Formula & Symmetry & Method & Remark & Result \\
\hline
Cd$_2$HgSe$_3$ & Cc & HSE06 hybrid DFT & - & calculated band gap 0.93 eV \\
MoN$_{32}$Si$_{15}$Zn$_{16}$ & P1 & r²SCANh & the magnetic order is undecided & net spin moment 0.03 μ_B/atom \\
N$_5$Tb$_4$Zr$_2$(01$\bar{1}$3) & P$\bar{3}$m1 & r2SCAN meta-GGA & - & E$_{vac}$ − E$_F$ 2.50 eV \\
double perovskite Ba$_2$NbO$_6$Y(110) & - & r2SCAN meta-GGA & - & surface energy per unit area 1.39 J/m2 \\
CuIn$_2$PS$_2$ & I$\bar{4}$m2 & r2SCAN meta-GGA & - & density 4.73 g cm⁻³; ΔE vs. competing phases 16 meV atom⁻¹; crystal binding energy relative to isolated atoms 3.53 eV/atom \\
AgAl$_5$S$_4$Se$_4$ & F$\bar{4}$3m & HSE06 hybrid DFT & - & atomic volume 20.1 Å³ per atom \\
Hg2SnSiP4 & I-4 & r2SCAN meta-GGA & - & bulk modulus 74 GPa \\
Be$_2$CdS$_3$(010) & Cmc2$_1$ & r²SCAN+rVV10 & - & surface energy per unit area 0.68 J/m2 \\
Ba$_3$O$_8$Si$_2$Sn & C2 & r2SCAN meta-GGA & - & E$_f$ -2.91 eV/atom \\
ordered GaTe$_{0.5}$Se$_{0.5}$ & R3m & r²SCAN+rVV10 & - & shear elastic modulus 18 GPa; Young's modulus (Y) 44 GPa \\
Cu$_{13}$Ge$_2$ & P$\bar{1}$ & r2SCAN meta-GGA & - & atomic volume 12.0 Å³ per atom \\
As$_6$CaLa$_4$NaPt$_6$ & P$\bar{3}$m1 & r2SCAN meta-GGA & - & density 9.29 g cm⁻³; ΔE vs. competing phases 26 meV atom⁻¹; crystal binding energy relative to isolated atoms 5.15 eV/atom; density of states at the Fermi level 0.26 per eV per atom \\